DFT results

We ran PBEsol on HfTi2Nb3N6 in C2/m (-2% uniaxial strain along [001]) and found that its longest Nb bond length in the first coordination shell is 2.266 Å and its average transverse strain is 0.614 %.